Simulation summary

r²SCAN+rVV10 predicts that Bi on In's site in zinc-blende InP (space group F-43m) has a nearest-neighbour distance dNN of Bi (neighbour: P), charge +1 of 2.69 angstrom, a displacement of Bi from the lattice site in charge state +1 of 0.02 angstrom, a nearest-neighbour distance dNN of Bi (neighbour: P), charge 0 of 2.71 angstrom and a displacement of Bi from the lattice site in charge state 0 of 0.21 angstrom.